Formula & Case & Functional & Lowest ω$_{opt}$(Γ) (< 0 if imaginary) [cm-1] \\
\hline
rock-salt gallium telluride & biaxially strained by +1.5% in the (001) plane & DFT (LDA) & 66.24 \\